[HSE06] amorphous HfO2 on amorphous InGa3Zn2O8, O atom (bonded to 3 Hf at 2.07 to 2.20 Å and 1 In at 2.45 Å; 2.5 Å from the defect's centre; 0.6 Å into the amorphous HfO2 from the interface) at an O vacancy (charge 0; 2.0 Å into the amorphous HfO2 from the interface) in a stack (remark: one small model of the interface; this charge may be bound only by the small cell): ground-state IAO charge of O = -0.77 e
[HSE06] HfSiO4/Si(001), O atom (bonded to 1 Si at 1.75 Å and 2 Hf at 2.09 to 2.17 Å; 1.9 Å from the defect's centre; 1.2 Å into the amorphous HfSiO4 from the interface) at an O vacancy (charge +2; 2.8 Å into the amorphous HfSiO4 from the interface) in a stack (remark: one small model of the interface): ground-state IAO charge of O = -0.82 e
[HSE06] monoclinic-phase (001) HfO2 on top of a-SiO2, O atom (bonded to 4 Hf at 2.06 to 2.26 Å; 2.6 Å from the defect's centre; 2.4 Å into the monoclinic HfO2 from the interface) at an O vacancy (charge -2; 3.5 Å into the monoclinic HfO2 from the interface) in a stack (remark: one small model of the interface): ground-state IAO charge of O = -0.76 e
[HSE06] amorphous Al2O3 on amorphous InGa3Zn2O8, O atom (bonded to 3 Al at 1.77 to 1.87 Å; 2.4 Å from the defect's centre; 5.3 Å into the amorphous Al2O3 from the other interface) at an O vacancy (charge 0; 5.2 Å into the amorphous Al2O3 from the interface) in a stack (remark: one small model of the interface): ground-state IAO charge of O = -0.88 e
[HSE06] SiO2 on 4H-SiC(1-100), O atom (bonded to 1 H at 0.96 Å and 1 Si at 1.64 Å with an angle of 114°; bonded to the added H; 1.7 Å into the amorphous SiO2 from the interface) at interstitial H (charge 0; spin moment 1 μB; 1.8 Å into the amorphous SiO2 from the interface) in a stack (remark: one small model of the interface; its carriers may lie in a trap of the stack's own; the H stays a proton, with its electrons on the stack's own atoms): ground-state IAO charge of O = -0.81 e
[HSE06] amorphous Al2O3 on amorphous InGaZn4O7, O atom (bonded to 1 Al at 1.80 Å, 1 Ga at 1.90 Å and 2 Zn at 2.01 to 2.19 Å; 2.6 Å from the defect's centre; 0.4 Å into the amorphous Al2O3 from the interface) at an O vacancy with added N (charge +2; spin moment 1 μB; 0.6 Å into the amorphous InGaZn4O7 from the interface) in a stack (remark: one small model of the interface; includes a wider rearrangement of the stack): ground-state IAO charge of O = -1.03 e